Computed values

## Ru substituting for Mo in free-standing monolayer 2H-MoSe₂
HSE06 results
remark: such sites, shapes and spins missed their lab check
net spin moment (charge +2): 0.0 μB
distance from the Ru atom to its nearest neighbour, Se (charge +2): 2.48 Å
Bader charge of the Ru atom (charge +2): 0.24 e
net spin moment (charge +1): 1 μB
distance from the Ru atom to its nearest neighbour, Se (charge +1): 2.44 Å
Bader charge of the Ru atom (charge +1): 0.27 e

## 2×1-reconstructed (100) face of silicon with each row consisting of identically oriented OH–Si–Si–H dimers, gain peak (mostly the O-H stretch of hydrogen-bonded OH bonded to Si) in the infrared difference spectrum (after less before, reacting groups only, field normal to the surface, 20 cm-1 line width) of the step O-H* + Hf(NEtMe)4 → O-Hf(NEtMe)3* + HNEtMe, in-plane cell area of 1.2 nm²
r2SCAN+rVV10 results
remark: not checked against measurements; this method's intensities are noisy on Si and Ge, and weak ones by twofold or more; the product may have lower forms
infrared intensity gained (per cell, as that of one line of the same height): 340 km/mol

## HBr-mediated Ga–As bond scission in the GaAs model cluster Ga(OH)₂(H₂O)-AsH₂ in water, reactants plus 3 explicit H2O, preformed etchant complex conc. 1 M, incoming group attaches to the metal first
ωB97M-V/SMD//B3LYP-D4 results
remark: this method missed its lab check; includes the metal's uptake of water; the metal may hold too few waters
electronic energy of the reactant complex relative to the separated reactants: -99.2 kJ/mol
electronic energy of the first transition state relative to the separated reactants (Ga-Br forms): -83.8 kJ/mol
electronic energy of the first intermediate relative to the separated reactants (with the bond whole and a new group other than water on the metal): -108.1 kJ/mol
electronic energy of the second transition state relative to the separated reactants (H transfer): -23.4 kJ/mol
electronic energy of the second intermediate relative to the separated reactants (with the bond whole and a new group other than water on the metal): -59.0 kJ/mol
electronic energy of the third transition state relative to the separated reactants (Ga-As breaks): -73.6 kJ/mol

## underdense amorphous InGaZnO₄ of density 5.53 g/cm³, O atom (bonded to 1 Ga and 2 Zn at 1.85 to 1.91 Å), quenched structure 8, no defects
r²SCAN results
remark: such values missed their lab check; a learned potential made the glass; the sign means little, as η is near 1
quadrupole coupling C_Q of ¹⁷O: 5.18 MHz
field-gradient asymmetry η: 0.96

## O-site F in amorphous In-Zn mixed oxide ([In]:[Zn] = 1:5), O site originally coordinated by four Zn atoms at 1.94, 1.94, 2.03 and 2.14 Å
DD-PBE0 results
remark: a learned potential made the glass; not checked against measurements; one site in one model
transition level below conduction band (+1/-1): -0.48 eV

## eighth intermediate in the aqueous cleavage of the Si-N bond of Si(NH2)3-N(CH3)SiH3 (a cluster model of SiCN) by water (helped by H3PO4), 3 further explicit waters, etchant at 1 mol/L, associative path; at this point: adduct
ωB97M-V/SMD//B3LYP-D4 results
Si-N Wiberg bond order (bond to the leaving group): 0.45
intrinsic atomic orbital charge on the central Si: 1.74 e
intrinsic atomic orbital charge on the leaving N: -0.79 e
Si-O Wiberg bond order (new bond): 0.73

## an isolated pair of neutral Cu and Tc atoms, lowest electronic state found, head-on collision, by centre-of-mass energy
scalar-relativistic Hartree-Fock results
remark: not checked against measurements
distance of closest approach (at 1000 eV): 0.606 Å
distance of closest approach (at 3000 eV): 0.4311 Å

## L12 Al3Li(111) roughened by a half-monolayer strip of its own atoms between two straight steps, step spacing ≈ 14.7 Å, surface cell area 166 Å²
r²SCAN results
remark: not checked against measurements
fraction of reflected electrons that keep their in-plane wavevector: 0.47
fraction of electrons reflected into another band: 0.40

## a regular O atom near the interface of amorphous HfO2 on amorphous In3GaZn2O8, 3.9 Å into the amorphous In3GaZn2O8 from interface 2, total charge +1, reaction: O-H → H on another O, sought towards the channel's middle
r²SCAN results
remark: one path at one site in one model; the products have a lower arrangement; not checked against measurements
reverse barrier: 1.07 eV
reaction energy (final less initial state): -0.89 eV

## gaseous Mo(allyl)3, name: tris(allyl)molybdenum
r2SCAN-D4//ωB97X-D3(BJ) results
remark: not checked against measurements
vertical ionization energy: 6.86 eV
vertical electron affinity: 1.02 eV
adiabatic electron affinity: 1.32 eV
anion vertical detachment energy: 1.77 eV

## amorphous HfO2 with 6.7 OH per nm², C atom (bonded to 3 H and Al; 0.3 Å below the adsorbate-free surface's top heavy atom) of intact adsorbed AlMe2(OiPr), coverage 0.84 per nm²
PBEsol ΔSCF on r2SCAN+rVV10 geometries results
remark: not checked against measurements; one small patch, and a learned potential made the glass
core-level C 1s binding-energy shift (relative to C bonded to 3 H and Al in gaseous AlMe2(OiPr)): -2.39 eV

## BPSG with an atomic ratio B:P:Si = 3:2:14 (modeled as Si₂₈B₆P₄O₇₅), reaction B-O + NH3 → B-NH2 + H-O of one molecule with one B-O bond, single representative site, bond length 1.36 Å, bond angle 127° at the leaving O, nearest neighbors 3 O for the attacked B and 1 B and 1 Si for the leaving O
r2SCAN+rVV10 results
remark: this method missed its lab check on reaction energies; the glass is a bond-switching model
reaction energy (from the free gas and the empty glass, negative if favourable): -0.02 eV